Computed values

[r²SCAN+rVV10] clean (0001) facet of Ru, reaction Hf(NMe2)4 → Hf(NMe2)3* + NMe2* (Hf(NMe2)4 = tetrakis(dimethylamido)hafnium) at a full inhibitor layer of 1,3-dimethylimidazol-2-ylidene (bound by IMe → C5H7N2* + ½ H2; 3.8 per nm²), less one molecule per cell,, 1.57 nm² supercell (remark: not checked against measurements; from a constrained structure, not a true saddle): transition-state energy relative to the separated reactants = 4.27 eV, activation barrier from the adsorbed state = 5.35 eV, shift of the transition-state energy by the inhibitor, inhibited less uninhibited surface, each at its best site = 7.46 eV
[rev-vdW-DF2//r²SCAN+rVV10] a-HfO₂ with a surface OH coverage of 6.7 per nm², reaction O-H* + MoCl5 → O-MoCl4* + HCl at a full inhibitor layer of (dimethylamino)trimethylsilane (bound by SiMe3(NMe2) + H* → SiC3H9* + C2H7N; 2.5 per nm²), less one molecule per cell,, 1.19 nm² supercell (remark: not checked against measurements; from a constrained structure, not a true saddle; one patch of a glass that a learned potential made; the true top may be higher): transition-state energy relative to the separated reactants = -0.02 eV, activation barrier from the adsorbed state = 1.80 eV, shift of the transition-state energy by the inhibitor, inhibited less uninhibited surface, each at its best site = 1.61 eV
[ωB97M-V//r²SCAN+rVV10] a-SiO₂ with a surface OH coverage of 4.1 per nm², reaction [C2H3O2]* + AlMe2(OiPr) → Me* + [C2H3O2]AlMe(OiPr) (AlMe2(OiPr) = isopropoxodimethylaluminium) at a full inhibitor layer of acetic acid (bound by AcOH + OH* → C2H3O2* + H2O; 3.4 per nm²), less one molecule per cell,, 1.45 nm² supercell (remark: not checked against measurements; a higher saddle may lie on the way; an unconfirmed saddle; one patch of a glass that a learned potential made; the slab has a lower form): transition-state energy relative to the separated reactants = 0.03 eV, activation barrier from the adsorbed state = 1.46 eV
[r²SCAN+rVV10] bare Pt(111), reaction HfCl4 → HfCl3* + Cl* at a full inhibitor layer of (dimethylamino)trimethylsilane (bound by SiMe3(NMe2) → SiC5H14N* + ½ H2; 1.8 per nm²), less one molecule per cell,, 1.67 nm² cell (remark: not checked against measurements; an unconfirmed saddle): transition-state energy relative to the separated reactants = -2.10 eV, activation barrier from the adsorbed state = 0.48 eV, shift of the transition-state energy by the inhibitor, inhibited less uninhibited surface, each at its best site = -0.42 eV
[optB88-vdW//r²SCAN+rVV10] bare W(110), reaction [S]* + MoCp2H2 → H* + [S]MoH(C5H5)2* (MoCp2H2 = bis(cyclopentadienyl)dihydridomolybdenum) at a full inhibitor layer of butanethiol (bound by BuSH → C4H9* + S* + ½ H2; 2.7 per nm²), 1.48 nm² cell (remark: not checked against measurements; a spectator ligand has slipped on or left its metal): transition-state energy relative to the separated reactants = 1.84 eV, activation barrier from the adsorbed state = 2.71 eV
[ωB97M-V//r²SCAN+rVV10] a-Al₂O₃ with a surface OH coverage of 7.2 per nm², reaction O-H* + HfCp2Me2 → O-Hf(C5H5)Me2* + CpH (HfCp2Me2 = bis(cyclopentadienyl)dimethylhafnium), 1.11 nm² supercell (remark: r2SCAN+rVV10 missed its lab check on barriers; a lower path may exist; one patch of a glass that a learned potential made; the slab has a lower form): transition-state energy relative to the separated reactants = -0.08 eV
[optB88-vdW//r²SCAN+rVV10] clean (110) facet of Mo, reaction Ru(C6H6)(chd) → Ru(C6H6)* + chd* (Ru(C6H6)(chd) = (benzene)(1,3-cyclohexadiene)ruthenium), 1.12 nm² supercell (remark: r2SCAN+rVV10 missed its lab check on barriers; from a constrained structure, not a true saddle): transition-state energy relative to the separated reactants = -3.46 eV
[PBE0-D3(BJ) on r²SCAN+rVV10 geometries] B-doped silica glass with B/Si = 4/15 (simulated as Si₃₀B₈O₇₂), reaction B-O + NH3 → B-NH2 + H-O of one molecule with one B-O bond, at a single typical bond 1.36 Å long, where the attacked boron has 3 B–O bonds and the leaving oxygen has 1 O–B and 1 O–Si bonds 125° apart (remark: barely checked against measurements; the glass is a bond-switching model; probably about 0.2 eV too low, to judge by coupled cluster on molecules): TS energy (relative to the isolated molecule and bare glass) = 0.80 eV, transition-state energy above the molecule's lowest state beside the bond = 1.72 eV
[r²SCAN+rVV10] Cu native-oxide surrogate, Cu₂O(100) with 5.6 bridging OH per square nanometer, reaction [C4H10O3P]* + Ru(tmm)(CO)3 → [C4H10O3P]Ru(tmm)(CO)2* + CO (Ru(tmm)(CO)3 = tricarbonyl(trimethylenemethane)ruthenium) at a full inhibitor layer of butylphosphonic acid (bound by BuPO3H2 + OH* → PC4H10O3* + H2O; 5.6 per nm²), 1.43 nm² supercell (remark: not checked against measurements; from a constrained structure, not a true saddle): transition-state energy relative to the separated reactants = 6.71 eV, activation barrier from the adsorbed state = 7.08 eV
[r²SCAN+rVV10] amorphous Ta2O5 with 4.7 OH per nm², reaction O-H* + Ru(tmm)(CO)3 → O-Ru(CO)3(tmm·H)* (Ru(tmm)(CO)3 = tricarbonyl(trimethylenemethane)ruthenium) at a full inhibitor layer of bis(dimethylamino)dimethylsilane (bound by SiMe2(NMe2)2 + H* → SiC4H12N* + C2H7N; 3.1 per nm²), 1.27 nm² cell (remark: not checked against measurements; from a constrained structure, not a true saddle; one patch of a glass that a learned potential made; the slab has a lower form; the true top may be higher): transition-state energy relative to the separated reactants = 2.15 eV, activation barrier from the adsorbed state = 2.60 eV, shift of the transition-state energy by the inhibitor, inhibited less uninhibited surface, each at its best site = 1.89 eV
[optB88-vdW//r²SCAN+rVV10] bare TiN(100) slab, reaction [C4H7O]* + Ru(EtCp)(dmpd) → dmpd* + [C4H7O]Ru(EtCp)* (Ru(EtCp)(dmpd) = (2,4-dimethylpentadienyl)(ethylcyclopentadienyl)ruthenium) at a full inhibitor layer of butanal (bound by butanal → C4H7O* + ½ H2; 5.6 per nm²), less one molecule per cell,, 1.78 nm² supercell (remark: not checked against measurements; a structure isn't fully relaxed; from a constrained structure, not a true saddle): transition-state energy relative to the separated reactants = 3.93 eV, activation barrier from the adsorbed state = 4.87 eV
[rev-vdW-DF2//r²SCAN+rVV10] a-TiO₂ with a surface OH coverage of 4.1 per nm², reaction MoCl5 → MoCl4* + Cl* at a full inhibitor layer of butanethiol (bound by BuSH + OH* → C4H9S* + H2O; 2.7 per nm²), 1.46 nm² supercell (remark: not checked against measurements; from a constrained structure, not a true saddle; one patch of a glass that a learned potential made): transition-state energy relative to the separated reactants = -0.42 eV, activation barrier from the adsorbed state = 1.04 eV, shift of the transition-state energy by the inhibitor, inhibited less uninhibited surface, each at its best site = 0.69 eV
[RPBE//r²SCAN+rVV10] otherwise H-covered 4H-SiC(0001), reaction B(CH3)3(g) → B(CH3)2* + CH3* (dissociative adsorption) at two neighbouring top atoms (bare Si and bare Si), 0.98 nm² cell (remark: r2SCAN+rVV10 missed its lab check on barriers; a spin crossing wasn't calculated; its electronic state is in doubt): transition-state energy relative to the separated reactants = 0.45 eV
[PBE0-D3(BJ) on r²SCAN+rVV10 geometries] vitreous Si₃N₄, reaction Si-N + H2 → Si-H + H-N of one molecule with one Si-N bond, one typical bond, r = 1.75 Å, θ(Si–N–Si) = 113°/123° to it, nearest neighbors of attacked Si: 4 N, of leaving N: 3 Si (remark: barely checked against measurements; a learned potential made the glass; probably about 0.2 eV too low, to judge by coupled cluster on molecules; the attacked bond doesn't fully break): TS energy (relative to the isolated molecule and bare glass) = 2.25 eV, transition-state energy above the molecule's lowest state beside the bond = 1.46 eV
[r²SCAN+rVV10] native oxide of Co metal (wurtzite CoO(0001) model, 5.7 bridging OH groups per nm²), reaction [C6H5N]H* + MoCl5 → [C6H5N]MoCl4* + HCl at a full inhibitor layer of aniline (bound by aniline + OH* → C6H6N* + H2O; 3.6 per nm²), 1.40 nm² supercell (remark: not checked against measurements; from a constrained structure, not a true saddle; its electronic state is in doubt): transition-state energy relative to the separated reactants = -1.26 eV
[rev-vdW-DF2 on r²SCAN+rVV10 geometries] a-SiC:H with 42 at.% H (modeled as Si₄₀C₄₄H₆₀), reaction Si-Si + HF → Si-F + H-Si of one molecule with one Si-Si bond, cleaving one typical 2.48 Å bond, attacked Si center with 3 C and 1 Si ligands, leaving Si with 3 C and 1 Si, angles to the bond at the leaving atom 99°, 107° and 110° (remark: barely checked against measurements; the glass is a bond-switching model; other bonds change too; probably about 0.2 eV too low, to judge by coupled cluster on molecules; the highest of 2 saddles): TS energy (relative to the isolated molecule and bare glass) = 1.80 eV, transition-state energy above the molecule's lowest state beside the bond = 2.14 eV